formula	symmetry	system	method	remark	result
ferroelectric LiNbO3	R3c	Au on Nb's site	r2SCAN with HSE06 band edges	spin-orbit coupling matters here, and is left out; less sure for a partly filled d or f shell; a charge may not be stable; the host's gap is unsure	transition level above valence band (-2/-3) 3.40 eV; transition level below conduction band (-2/-3) 1.63 eV; transition level above valence band (-3/-4) 3.60 eV; transition level below conduction band (-3/-4) 1.43 eV
amorphous SiO2 with a surface OH density of 4.1 nm⁻²	-	reaction O-H* + O-Ti(C5Me5)(OMe)2* → (O)2Ti(C5Me5)(OMe)* + MeOH (later ligand exchange; following O-H* + Ti(C5Me5)(OMe)3 → O-Ti(C5Me5)(OMe)2* + MeOH; the grafted Ti is bonded to one O of the surface), computational cell spanning 1.45 nm^2	HSE06-D3(BJ)//r2SCAN+rVV10	may be largely strain; one patch of a glass that a learned potential made	calculated gap of the thin slab with its surface states (after the step, with any gaseous product gone) 4.37 eV; highest occupied level of the slab (after the step, with any gaseous product gone, relative to vacuum) -6.22 eV; lowest unoccupied level of the slab (after the step, with any gaseous product gone, relative to vacuum) -1.85 eV
Sb on the Si site of a Si dangling bond with back bonds to two C and one N, near the interface of nitrided SiO<sub>2</sub> on (11-20) 4H-SiC	-	0.7 Å on the 4H-SiC side of interface 2	HSE06	one site in one model; shallow levels aren't counted	stable charge across the gap of 4H-SiC 0.00 e
silicon (Si)	-	defect pair of a substitutional zinc impurity and a substitutional bismuth impurity, charge 0, spin 1/2, about Cs symmetry, nucleus: Si with 4 Si at 2.36 Å, 3.75 Å from the atom with the most spin, mean of 2 alike	PBEsol on HSE06 geometries	probably depends on the cell's size	net spin on the atom (in its Voronoi cell) 0.023 electrons
the reaction H2O2* → 2 OH* on Ir(111) precovered with 1.9 hfac per nm²	-	1.61 nm² cell, hfac: hexafluoroacetylacetonate	optB88-vdW//rev-vdW-DF2	the same calculation in rev-vdW-DF2 missed its lab check on clean surfaces' barriers; an adsorbed state may be short-lived; the saddle has no imaginary mode on a rigid slab; the saddle is mainly another motion than the bond's breaking	activation barrier from the adsorbed reactant 0.01 eV
the reaction SiH3Cl* → SiH3* + Cl* on Si-terminated TaSi2(10-12) precovered with 6.5 I per nm²	-	1.53 nm² cell	harmonic transition-state theory on rev-vdW-DF2	this method missed its lab check on clean surfaces' barriers; the surface itself rearranges; an adsorbed state may be short-lived; the barrier may be far too high, as the path may not begin at the reactant's lowest pose; the search may have missed a lower arrangement of the layer	log10 of the forward rate constant in s⁻¹ (200 °C) -7.7; log10 of the forward rate constant in s⁻¹ (300 °C) -4.6; log10 of the forward rate constant in s⁻¹ (400 °C) -2.4
initially clean Ru(10-10) after adsorption of 13.1 Cl atoms per nm²	-	in-plane supercell area: 0.92 nm2	rev-vdW-DF2//r2SCAN+rVV10	a rebuilt layer, which a real surface needn't reach; r2SCAN+rVV10 missed its lab check on level shifts; r2SCAN+rVV10's magnetism here may be an artefact	work function 6.37 eV; change in work function from the unmodified surface 1.35 eV
hexagonal titanium (Ti)	P63/mmc, no. 194	interstitial chromium (Cr(i)) diffusion	r²SCAN	this method missed its lab check; a lower path may be missing	energy of the highest saddle above the substitutional guest 1.81 eV